{"compound": "Cr_1 on clean MgO(100)", "method": "r²SCAN+rVV10", "remark": "this method missed its lab check on metal adatoms", "adsorption energy relative to the free atom (negative = bound) [eV]": -0.697}
{"compound": "gaseous SbMe2", "system": "name: dimethylantimony", "method": "binary-encounter-Bethe (BEB) theory on G0W0 levels//ωB97X-D3(BJ)", "remark": "not checked against measurements", "total ionization cross section at an incident electron energy of 50 eV [Å²]": 11.7, "total ionization cross section at an incident electron energy of 70 eV [Å²]": 11.8, "total ionization cross section at an incident electron energy of 100 eV [Å²]": 11.0, "total ionization cross section at an incident electron energy of 200 eV [Å²]": 8.19, "total ionization cross section at an incident electron energy of 500 eV [Å²]": 4.58, "total ionization cross section at an incident electron energy of 1000 eV [Å²]": 2.72}
{"compound": "MgZnO2", "space_group": "Pmc21, No. 26", "system": "Cd on the Mg site, ordered structure, atoms exchanged with the bulk elements", "method": "rev-vdW-DF2 with HSE06 band edges", "remark": "not checked against measurements", "formation energy with the Fermi level at midgap [eV]": 3.71, "equilibrium charge state for a mid-gap Fermi level [e]": 0.00}
{"compound": "amorphous ternary oxide containing gallium and zinc in a mole ratio of 1 to 2", "system": "H atom (neighbours Zn at 1.65 Å (which has 3 O), Zn at 1.71 Å (3 O); nearest O at 2.91 and 2.96 Å) at an O vacancy holding one H (charge 0; as H on metal; the missing O was bonded to 1 Ga and 2 Zn; nearest metals Zn at 1.7 Å, Ga at 1.9 Å, Zn at 2.3 Å, Zn at 3.2 Å and Zn at 3.4 Å)", "method": "HSE06 on r²SCAN geometries", "remark": "not checked against measurements; a learned potential made the glass; it may ionize in a larger cell; this form is never the stable one in HSE06", "A_iso(¹H) [MHz]": 148, "principal hyperfine parameter Aii of ¹H (smallest in magnitude) [MHz]": 144, "second-strongest principal hyperfine coupling to the hydrogen-1 nucleus [MHz]": 146, "¹H hyperfine interaction along the principal axis of strongest coupling [MHz]": 154}
{"compound": "TiC", "space_group": "Fm-3m, No. 225", "system": "interstitial Li (Li_i) diffusion", "method": "PBEsol on r²SCAN geometries", "remark": "not checked against measurements", "3D migration barrier [eV]": 1.55, "formation energy of the highest transition state for Li migration, referenced to bulk Li [eV]": 5.42}
{"compound": "WSi2", "space_group": "I4/mmm, No. 139", "system": "Rh diffusing by the vacancy mechanism, substituting for Si, as a complex with a vacant Si site", "method": "RPBE on r²SCAN geometries", "remark": "not checked against measurements; an upper bound; activation energies built on it missed their lab check", "migration barrier within the (001) plane [eV]": 0.75, "Em (3D), upper bound [eV]": 2.71, "energy of the highest solute–vacancy exchange transition state above the lowest-energy solute–vacancy pair [eV]": 0.25}
{"compound": "α-cristobalite SiO2(101) with 4.9 single silanols per nm²", "system": "reaction O-Ga(NMe2)2* + H2O → O-Ga(NMe2)(OH)* + HNMe2 (co-reactant's ligand exchange; following O-H* + Ga(NMe2)3 → O-Ga(NMe2)2* + HNMe2; the grafted Ga is bonded to one O and one OH of the surface), 1.63 nm² cell", "method": "HSE06-D3(BJ)//r²SCAN+rVV10 with a ωB97M-V cluster correction", "remark": "not checked against measurements", "reactant adsorption energy (negative if bound) [eV]": -0.86, "E(separated products) − E(separated reactants) [eV]": -0.21, "reaction energy ΔE from non-interacting reactants to adsorbed products, desorption not included [eV]": -1.46, "desorption energy E_des of the gaseous product [eV]": 1.24}
{"compound": "unmodified cobalt (0001)", "system": "ordered monolayer of the carboxylic acid C12H25NO2 (R-COOH → RCOO* + ½ H2, R = 11-aminoundecyl), molecular coverage 4.76 nm⁻², 1 per periodic cell", "method": "BEEF-vdW on rev-vdW-DF2 geometries", "remark": "not checked against measurements", "ΔE_rxn per molecule (vs uncoated surface + gas, negative if favourable) [eV]": -1.55, "substrate work function before coating [eV]": 5.14}
{"compound": "the reaction Rh(C2H4)2(acac)* → Rh(CH3C(O)CHC(CH2)O)(C2H4)2* + H* on Rh(211) precovered with 11.2 B per nm²", "system": "1.78 nm² cell, acac: acetylacetonate", "method": "harmonic transition-state theory on optB88-vdW//rev-vdW-DF2", "remark": "the same calculation in rev-vdW-DF2 missed its lab check on clean surfaces' barriers; may be too fast, as any rise to the separated fragments isn't counted", "log10(k1/s⁻¹), forward step, T = 200 °C": 6.0, "log10(k1/s⁻¹), forward step, T = 300 °C": 7.2, "log10(k1/s⁻¹), forward step, T = 400 °C": 8.1, "log10 of the probability of reaction per surface impingement from the gas at 300 °C": 0.0}
{"compound": "SiHCl3* → SiHCl2* + Cl* on Br-precovered, Si-terminated Mo3Si(110) (7.4 Br/nm²)", "system": "surface cell area 1.35 nm²", "method": "rev-vdW-DF2", "remark": "this method missed its lab check on clean surfaces' barriers; the barrier may be too high, as the path starts above the reactants' lowest state; the layer rearranges into a higher form than its reference, and a lower one may exist; a lower path may have been missed", "activation energy from the adsorbed reactant [eV]": 2.23, "transition-state energy relative to the gas-phase reactant [eV]": 1.91}
{"compound": "alpha-AlF3 (01-12), 6-fold coordinated site", "system": "ligand transfer F* + HBr → Br* + HF, which hands Br to a top Al atom (originally bonded to 6 F), 1.92 nm² surface cell", "method": "ωB97M-V//r²SCAN+rVV10", "remark": "not checked against measurements", "adsorption energy before reaction (negative if bound) [eV]": -0.85, "E_rxn, isolated reactants to isolated products [eV]": 0.33, "final-state energy before desorption, relative to the separated reactants [eV]": -1.11, "desorption energy (E_des) of the gas-phase product [eV]": 1.44}
{"compound": "H interstitial in amorphous In-Si-Zn-O (In:Si:Zn = 3:1:2)", "system": "Fermi energy at EC, chemical potential set by ½H2", "method": "HISS", "remark": "a learned potential made the glass; the activation energy is too high, to judge by measurements on In-Ga-Zn oxides", "σ(E_f,min + Em,LR) over samples, q = +1 [eV]": 0.12}
{"compound": "the gas-phase ligand exchange TaH(CH3)3Cl + SiH4 → TaH2(CH3)3 + SiH3Cl", "method": "PBE0-D3(BJ)//ωB97X-D3(BJ)", "remark": "not checked against measurements", "ΔH of reaction at 298 K [kJ/mol]": 92.3}
{"compound": "gaseous Y(NMe2)3⁻", "system": "doublet, anion of: tris(dimethylamido)yttrium", "method": "ωB97X-D3(BJ)", "q_Hirshfeld(Y) [e]": 0.22, "Hirshfeld charge per dimethylamido ligand [e]": -0.41, "Hirshfeld spin on Y": 0.85, "Hirshfeld spin population ρs of each NMe₂ ligand": 0.05}
{"compound": "F_S defect in freestanding single-layer 2H-MoS2 at +4% biaxial strain", "method": "rev-vdW-DF2", "remark": "a lower bound, as the guest's own compounds aren't counted; not checked against measurements", "neutral dopant formation energy in Mo-rich conditions with F2(g) as the F reference [eV]": -1.60, "neutral dopant formation energy in S-rich conditions with F2(g) as the F reference [eV]": -0.33}
{"compound": "Si2Cl6 adsorbed on bare hexagonal La2O3(0001)", "system": "coverage 0.83 per nm², reacted: split into Si2Cl4 (on La and O) and 2 × Cl (on La), 2 Si-Cl bonds opened", "method": "RPBE-D3//r²SCAN+rVV10", "remark": "not checked against measurements; other products may be lower", "E_ads for reactive adsorption from the gas phase (negative if exothermic) [eV]": -3.83}
{"compound": "amorphous-phase Ga2O3", "system": "Ga atom (neighbours O at 1.85, 1.88 and 1.88 Å; H at 1.66 Å; nearest metal Ga at 2.97 Å; 1.66 Å from the defect) at an O vacancy holding two H (charge 0; as two H on metals; the missing O was bonded to 3 Ga; nearest metals Ga at 1.8 Å, Ga at 1.9 Å, Ga at 2.0 Å, Ga at 2.8 Å and Ga at 3.2 Å)", "method": "LAK ΔSCF on r²SCAN geometries", "remark": "not checked against measurements; a learned potential made the glass", "Ga 2p XPS binding energy shift vs. the mean over Ga atoms in the defect-free film [eV]": 0.10}
{"compound": "amorphous indium gallium oxide (In:Ga = 3:1 in atomic ratio) with interstitial oxygen", "system": "avg. over sites", "method": "hybrid DFT (HSE06)", "remark": "a learned potential made the glass; not checked against measurements; it may sooner change its charge at most sites; a lower hop is often missed", "lowest single-hop barrier (charge 0, the O-O bond passes to another pair of O) [eV]": 1.45}
{"compound": "baddeleyite-type HfO2", "system": "Mg-S pair (Mg_Hf–S_O), charge -1, spin 1/2, on the O site with 3 Hf at a mean 2.08 Å, about C1 symmetry, nucleus: Hf with 7 O at 2.05 to 2.27 Å and 1 S at 2.88 Å, 2.88 Å from the atom with the most spin", "method": "hybrid DFT (HSE06)", "remark": "this charge is never the stable one; the isotropic part lacks core polarization", "isotropic hyperfine coupling constant of ¹⁷⁷Hf [MHz]": -12.1, "dipolar ¹⁷⁷Hf hyperfine coupling constant T (A∥ = a_iso + 2T) [MHz]": 0.32}
{"compound": "reactant complex (RC) of the protolysis Pt(CH3O)(CH3)(CO)2(g) + CH3OH(g) → Pt(CH3O)2(CO)2(g) + CH4(g)", "system": "2S+1 = 1", "method": "ωB97X-D3(BJ)", "S − S(separated reactants) at 298 K and 1 bar [J/(mol K)]": -144.3, "sum of Hirshfeld atomic charges Σq over the fragment from reactant 1 [e]": 0.10}
{"compound": "GaAl3P4", "space_group": "P-43m", "system": "interstitial Na, an ordered alloy, with the pure elements as reservoirs", "method": "hybrid DFT (HSE06)", "remark": "a lower state may be missing; not checked against measurements", "formation energy with the Fermi level at midgap [eV]": 1.18, "equilibrium charge state for a mid-gap Fermi level [e]": 1, "defect formation energy of the +1 charge state for EF at the valence band edge [eV]": 0.02}
{"compound": "reaction Ni(CH2CHCH2)(Cp)* → Ni(CH2CHCH2)* + (Cp)* on Al/Ni-terminated NiAl(110) precovered with 4.3 C2H5 per nm²", "system": "surface cell area 0.94 nm²", "method": "RPBE//rev-vdW-DF2", "remark": "the layer rearranges into a higher form than its reference, and a lower one may exist; a lower path, on which other bonds change too, may exist; a lower path may have been missed; only an estimate, as no saddle converged; the reactant is unbound in this method, so this means little", "activation energy from the adsorbed reactant [eV]": 3.75}
{"compound": "Ge–Ge bond breaking in GeH(GeH3)2–GeH3 by hydrolysis under acid (H3O⁺) in aqueous medium, a molecular model of germanium", "system": "3 additional explicit water molecules, 1 M etchant, dissociative pathway", "method": "LC-ωPBE-D3(BJ)/SMD//B3LYP-D4", "remark": "this method missed its lab check", "G_rel of the reactant complex (RC) at 25 °C, with the infinitely separated reactants set to zero [kJ/mol]": 29.8, "Gibbs energy of the first transition state relative to the separated reactants (Ge-Ge breaks and H transfer, 25 °C) [kJ/mol]": 197.1, "free-energy change at 25 °C from the separated reactants to the intermediate with the bond broken and the site left vacant [kJ/mol]": 145.1, "relative Gibbs energy of the post-reaction complex (25 °C, separated reactants as zero) [kJ/mol]": 53.1}
{"compound": "a shorted capacitor of polar (Pca21) Hf0.5Zr0.5O2 (001) between Mo(110) electrodes", "system": "8 cation planes thick, ordered alloy, bcc Mo strained to fit the film, abrupt single-domain model, polarization counted from cubic fluorite, with 1/2 N added for each outermost cation at its top interface, at the top electrode", "method": "RPBE on r²SCAN+rVV10 geometries", "remark": "the same calculation in r2SCAN+rVV10 missed its lab check; includes any change in the interface's bonding", "ΔφBn on switching P from pointing toward the electrode to pointing away from it [eV]": -0.26}